Crystal & Symmetry & Theory & Remark & Result & expt. \\
\hline
Sr2CoTaO6 & Fm-3m, cubic & r2SCAN+U & - & G-modulus 121 GPa; Young's modulus E 300 GPa & - \\
rhombohedral As$_{2}$Te$_{2}$Se & R$\bar{3}$m & r2SCAN meta-GGA & - & hole effective mass in the heaviest direction 0.29 m_e; energy separation between the highest and second-highest valence bands at the VBM k-point 0.94 eV; closest approach in energy of the next band to the lowest conduction band in the vicinity of the CBM 0.21 eV; minimum splitting between the top two valence bands near the VBM 0.40 eV; r2SCAN hole effective mass averaged in the layer plane 0.29 m_e & - \\
trigonal Ag$_{2}$YBiS$_{4}$ & P3m1 & PBE, averaged at 300 K & - & avg. m$_{h}$* 1.40 m_e & - \\
CsThAu4 & P6/mmm & r2SCAN meta-GGA & - & E$_{f}$ -0.6 eV atom⁻¹ & - \\
LaN & P4/nmm & vdW-DF-cx & - & E$_{f}$ -1.5 eV atom⁻¹ & LaN (Fm-3m): formation enthalpy = -71.5 kcal/mol (298 K) \\
rhombohedral La$_{2}$TeI$_{2}$ & R$\bar{3}$m & vdW-DF3-opt2 & - & net magnetization 0.0 μB per atom & - \\
YBiWO6 & C2 & r2SCAN meta-GGA & without LO-TO splitting & top zone-centre optical mode 891 cm^-1 & - \\
pyrite-type MgSe$_{2}$ & - & r2SCAN+rVV10 & - & ρ$_{calc}$ 4.53 g/cc; formation energy with respect to competing phases -22 meV per atom; E$_{coh}$ per atom 3.41 eV atom⁻¹ & - \\
SrLaRh4 & F-43m & r2SCAN with the coupling to phonons & - & Sommerfeld constant γ from r2SCAN 13.88 mJ/(mol K²) & - \\
tetragonal LaIrP & I4$_{1}$md & r2SCAN meta-GGA & - & ρ$_{calc}$ 9.71 g/cc; formation energy with respect to competing phases 36 meV per atom; E$_{coh}$ per atom 6.14 eV atom⁻¹; density of states at the Fermi level 0.53 per eV per atom & - \\
Mn5C2 & C2/c & r2SCAN meta-GGA & - & largest local moment 3.01 μB; magnetization 0.20 T; absolute value of the spin polarization at E$_{F}$ 13 %; energy of the lowest non-ferromagnetic order relative to the ferromagnetic state -97 meV per magnetic atom & - \\
orthorhombic YbPtZn & Pnma & r2SCAN meta-GGA & - & ρ$_{calc}$ 12.57 g/cc; formation energy with respect to competing phases -59 meV per atom; E$_{coh}$ per atom 4.04 eV atom⁻¹; density of states at the Fermi level 0.65 per eV per atom & - \\